Computed values

CaMn2AsN (Cmcm) by DFT-r2SCAN -> C11 141 GPa, C12 34.0 GPa, C13 47.0 GPa, C22 120 GPa, C23 41.6 GPa, C33 164 GPa
Zr4Ge3Si (Pm) by DFT-r2SCAN -> C44 132 GPa, C55 82.8 GPa, C66 57.5 GPa, C15 0.8 GPa, C25 1.6 GPa, C35 2.9 GPa
CaMg2Al2N4 (Cm) by DFT-r2SCAN -> C44 77.2 GPa, C55 104 GPa, C66 75.9 GPa, C15 15.5 GPa, C25 -16.7 GPa, C35 -24.2 GPa
HfTa6Mo2 (C2/m) by DFT-r2SCAN -> C44 57.5 GPa, C55 77.6 GPa, C66 71.8 GPa, C15 -1.6 GPa, C25 0.2 GPa, C35 -5.3 GPa